Computed values

r2SCAN+rVV10 gives Mn2NiP [P4/nmm] (non-spin-polarized) an E_f of 0.04 eV per atom.